DFT results

| compound | space group | system | method | result |
|---|---|---|---|---|
| triclinic Ca7CuNb8F48 | P-1 | - | r2SCAN | bulk modulus 4 GPa |
| (130)-oriented orthorhombic Mn5Al surface | Cmmm | - | r2SCAN | surface energy 1.91 J/m2 |
| (101)-oriented triclinic Fe2GeO5 surface | P-1 | - | r2SCAN | surface energy 1.00 J/m2 |
| CuPS | Pnma | neutral Cu vacancy, Cu-rich | r2SCAN | defect formation energy 0.59 eV |